r2SCAN meta-GGA gives rhombohedral TaTi$_2$AgS$_6$ (#148) a formation enthalpy of -1.24 eV atom⁻¹.

DFT (PBE) predicts that the cubic Be$_2$AuIr(110) surface (#225) has a surface energy per unit area of 1.54 J m-2.